HfPtGe [#186] was studied in r²SCAN, where its crystal density equals 13.23 g/cm^3 and its cohesive energy Ec equals 6.29 eV/atom.

Within r²SCAN, Ge5As4 [P21/m] is found to have a crystal density of 3.00 g/cm^3, a formation energy ΔEcp relative to the most competing phases of 17 meV/atom and a cohesive energy Ec of 3.47 eV/atom.

VNiB₃ [#51] was studied in r²SCAN, where its crystal density equals 6.03 g/cm^3, its formation energy ΔEcp relative to the most competing phases equals -1 meV/atom, its cohesive energy Ec equals 6.15 eV/atom and its density of states at the Fermi energy equals 0.36 per eV per atom.

Within r²SCAN+rVV10, Re4Te3S5 [R3m] is found to have a crystal density of 8.76 g/cm^3, a formation energy ΔEcp relative to the most competing phases of 38 meV/atom and a cohesive energy Ec of 4.95 eV/atom.